We ran HSE06 on r2SCAN geometries on an O atom (bonded to 1 In, 1 Ga and 2 Zn at 1.84 to 2.39 Å) in amorphous 2:2:1 indium-gallium-zinc oxide (quenched sample no. 4, free of defects) (remark: such values missed their lab check; a learned potential made the glass) and found that its nuclear quadrupole coupling constant C_Q of ¹⁷O is -3.29 MHz.

When the reaction 2 Al3Ti(s) + Al(CH3)2Cl(g) → 1/3 AlCl3(s) + 2 TiC(s) + 20/3 Al(s) + 3 H2(g) is calculated with optB88-vdW//rev-vdW-DF2 (remark: this method missed its lab check, putting depositions too far uphill), the reaction energy without zero-point or thermal corrections is -0.08 eV, the Gibbs free energy of reaction at 200 °C and 1 bar partial pressure of each gas is -1.37 eV, the Gibbs free energy of reaction at 300 °C and 1 bar partial pressure of each gas is -1.53 eV and the Gibbs free energy of reaction at 400 °C and 1 bar partial pressure of each gas is -1.69 eV.

When the gas-phase dissociative electron attachment e⁻ + ZrMeF → ZrF⁻ + CH3 is calculated with CCSD(T)//ωB97X-D3(BJ) (remark: not checked against measurements; a ground state's spin is unsure), the thermochemical onset at 0 K is 1.98 eV.

When a W atom (bonded to 1 O at 2.02 Å and 9 W at 2.57 to 3.42 Å; in the electrode's outer plane that the polarization points towards) in a stack of W(001)/o-Hf0.5Zr0.5O2/W(001) capacitor with an excess of 6.0 O/nm² is calculated with PBEsol ΔSCF on r2SCAN geometries (remark: atoms' shifts narrowly missed their lab check; one small model of the interface; the stack has a lower, rebuilt form), the XPS binding energy of W 4f7/2 with respect to the Fermi level, calibrated to a single experimental line is 31.02 eV, the W 4f core-level shift (CLS) with respect to the mean line inside the electrode is -0.03 eV, the W 4f BE shift due to initial-state effects, relative to the average BE inside the electrode is 0.20 eV and the core-hole screening contribution to the W 4f binding energy shift from the average line position inside the electrode is -0.23 eV.

We ran PBEsol on rescaled r2SCAN geometries on a free-standing 0.25 nm thick (110) film of cubic copper (Fm-3m) (2-atomic-layer film with current flowing along [1-10] at 300 K) (remark: not checked against measurements) and found that its ballistic conductance per unit width at E − EF = -0.2 eV is 4.31 G₀/nm, its ballistic conductance per unit width at E − EF = -0.1 eV is 4.54 G₀/nm, its ballistic conductance per unit width at E − EF = +0.1 eV is 4.87 G₀/nm and its ballistic conductance per unit width at E − EF = +0.2 eV is 5.03 G₀/nm.

When inward diffusion of H at the Si-terminated NiSi2(111) surface (the most weakly bound atom of an adsorbed layer of 9.8 H atoms/nm² (5 per cell), with the others left on the surface, from its most stable site on the surface to that up to 2.58 Å deep) is calculated with BEEF-vdW on rescaled rev-vdW-DF2 geometries (remark: not checked against measurements), the overall activation energy (no ZPE) is 1.38 eV.

We ran ωB97X-D3(BJ) on gaseous VCl2⁻ (quintet, anion of: vanadium dichloride) and found that its zero-point energy is 0.046 eV.

We ran rev-vdW-DF2 on the conversion of the adsorbed amidinate complex Al(Me-amd)Cl2 to surface-bound Al(Me-amd)Cl and Cl species on Al3Sc(111) terminated by a mixed aluminum–scandium layer (Me-amd: N,N'-dimethylacetamidinate) (remark: this method puts whole depositions too far uphill; a pose with a barely broken bond is lower) and found that its ΔEr (each adsorbed species calculated separately) is -0.33 eV.